Computed values

1. Tl on CdZnTe2(110): r2SCAN with HSE06 band edges (remark: this method failed a lab check: a barrier's change between two contacts on one III–V crystal; this method failed a lab check: a barrier's change between two nitrides or other such compounds on Si or Ge) ΦBn 0.552 eV, ΦBp 0.925 eV
2. PtS2(0001) [P-3m1] covered by CsBr(110) [Pm-3m]: r2SCAN+rVV10 W_sep 0.249 J/m², shortest interfacial contact distance 3.45 angstrom, dipole potential step across the interface -0.433 eV
3. ZnTe(110) [F-43m] covered by TiW(110) [Fd-3m] [bcc (110)]: r2SCAN+rVV10 shortest interfacial contact distance 2.57 angstrom, dipole potential step across the interface 0.875 eV
4. F-43m InP(110) on I4/mmm Bi2O2Te(103): r2SCAN+rVV10 W_sep 0.619 J/m², shortest interfacial contact distance 2.22 angstrom, dipole potential step across the interface 0.428 eV